Calculated properties

At the r2SCAN+rVV10 shifted to the HSE06 gap level, monoclinic I₇Li₃Pa (Cm) shows an onset of direct absorption at 1 per μm of 4.33 eV, a calculated onset above band gap of 1.10 eV, an onset of direct absorption at 10 per μm of 5.14 eV, a direct absorption at 589 nm of 0.00 per μm and an efficiency of an ideal solar cell 0.5 μm thick by direct absorption of 0.1 %. According to r2SCAN meta-GGA, trigonal GaGeKO₄ (P31c) has a distance to the next valence band of 0.00 eV. According to r2SCAN+rVV10, orthorhombic CdFr₂S₂ (Ibam) has a quadrupole coupling size (S) of 10.6 MHz and a highest NQR line (S) of 5.29 MHz. At the HSE06 hybrid DFT level, orthorhombic CuNaSe₃Th (Cmcm) shows a calculated least direct gap of 2.40 eV, a calculated band gap with spin-orbit coupling of 2.27 eV and a calculated least direct gap with spin-orbit coupling of 2.38 eV. According to r2SCAN+U+rVV10, monoclinic Br₄Cl₂Tl₂V (C2/m) has a mean spins with what they induce (V) of 1 μB. According to r2SCAN shifted to the HSE06 gap, tetragonal AcN₅Pa₂Zn (I4/mcm) has a calculated onset above band gap of 0.38 eV, an onset of direct absorption at 10 per μm of 2.53 eV, a direct absorption at 589 nm of 1.9 per μm and an efficiency of an ideal solar cell 0.5 μm thick by direct absorption of 20.2 %. According to r2SCAN+rVV10 shifted to the HSE06 gap, RbPuBr6 (C2/m) has a calculated onset above band gap of 0.09 eV, an onset of direct absorption at 10 per μm of 1.79 eV, a direct absorption at 589 nm of 15 per μm and an efficiency of an ideal solar cell 0.5 μm thick by direct absorption of 29.4 %. At the r2SCAN meta-GGA level, tetragonal Ce₄S₁₀U (I4/m) shows a formation energy of -1.99 eV per atom. At the r2SCAN+rVV10 level, monoclinic Br₃NSmY (C2/m) shows an electron mass (along b) of 0.85 m_e, an electron mass (at 12° from a) of 1.4 m_e and an electron mass (at 12° from the normal to the ab plane) of 4.1 m_e. At the r2SCAN meta-GGA level, rhombohedral RhTe₆Ti₃ (R3̄) shows a reflectance (450 nm) of 40 %, a reflectance (550 nm) of 42 %, a reflectance (633 nm) of 44 % and a reflectance (650 nm) of 44 %. According to r2SCAN meta-GGA, orthorhombic PtRh₂Zn₈ (Immm) has a formation energy of -0.36 eV per atom. At the r2SCAN+rVV10 shifted to the HSE06 gap level, monoclinic CdCeCl₆ (C2/m) shows an onset of direct absorption at 1 per μm of 3.01 eV, a calculated onset above band gap of 0.17 eV, an onset of direct absorption at 10 per μm of 3.11 eV, a direct absorption at 589 nm of 0.00 per μm and an efficiency of an ideal solar cell 0.5 μm thick by direct absorption of 4.4 %. According to r2SCAN meta-GGA, monoclinic As₄Rh (P2₁/c) has an interband ε2 (0.5 eV) of 24, an interband ε2 (0.75 eV) of 15, an interband ε2 (1 eV) of 17, an interband ε2 (1.25 eV) of 14, an interband ε2 (1.5 eV) of 14 and an interband ε2 (2 eV) of 14. At the r2SCAN+rVV10 level, rhombohedral As₄Ga₅In (R3m) shows a states at the Fermi level of 0.075 per eV per atom. At the r2SCAN meta-GGA level, orthorhombic AuCdSr (Pnma) shows an electrons per atom (filled shells, Au 5d) of 9.8, a band centre from the Fermi level (filled shells, Au 5d) of -4.65 eV, an electrons per atom (filled shells, Cd 4d) of 10 and a band centre from the Fermi level (filled shells, Cd 4d) of -9.11 eV. According to r2SCAN meta-GGA, YFeIr (Imma) has a colour CIELAB (L*) of 78, a colour CIELAB (a*) of 0.00, a colour CIELAB (b*) of -1 and a colour CIELAB (C*) of 1. According to r2SCAN meta-GGA, tetragonal Ta₈Tc (I4/mmm) has a plasma frequency of 6.07 eV, a rms Fermi velocity of 5.22 ×10⁵ m/s, a resistivity times mean free path of 7.33 ×10⁻¹⁶ Ω m², a lowest plasma frequency of 5.19 eV, a highest plasma frequency of 7.53 eV and a resistivity times mean free path along best axis of 4.59 ×10⁻¹⁶ Ω m². At the r2SCAN meta-GGA level, orthorhombic La₃Pt₃Zn (Cmcm) shows a states at Fermi level with spin-orbit coupling of 0.67 per eV per atom and a cohesive energy with spin-orbit coupling of 5.13 eV/atom. According to r2SCAN+rVV10, monoclinic C₁₁H₁₁ClO₃ (P2₁) has a bulk over shear modulus of 2.73, a longitudinal sound speed of 3.33 km/s, a transverse sound speed of 1.65 km/s, a mean sound speed of 1.85 km/s, a Debye temperature of 257 K and a minimum lattice thermal conductivity of 0.80 W/(m K). At the r2SCAN meta-GGA level, orthorhombic CuGa₃La₂ (Pmm2) shows a unscreened plasma energy of free electrons of 3.00 eV, a least unscreened plasma energy over polarisations of 2.71 eV, a lowest plasmon of 12.77 eV, a sunlight absorbed by an opaque piece of 47 %, a daylight through a 10 nm film of 35 % and a width of hyperbolic range of 0.00 eV. At the r2SCAN+rVV10 level, TeSO5 (P-1) shows a mean Bader charge (Te) of 2.61 e, a mean Bader charge (S) of 4.05 e and a mean Bader charge (O) of -1.33 e. According to r2SCAN meta-GGA, cubic BaNiSr₃ (Pm3̄m) has a site moments (Ba) of 0.12 μB and a site moments (Ni) of 0.34 μB. At the HSE06 hybrid DFT level, orthorhombic FeIrO₇Y₂ (Imma) shows a sizes of the largest moments within atomic spheres (Fe) of 4.02 μB, a sizes of the largest moments within atomic spheres (Ir) of 0.91 μB and a sizes of the largest moments within atomic spheres (O) of 0.20 μB. According to r2SCAN meta-GGA, Ni3PtSi2 (P4mm) has a colour CIELAB (L*) of 77, a colour CIELAB (a*) of 0.00, a colour CIELAB (b*) of 3 and a colour CIELAB (C*) of 3.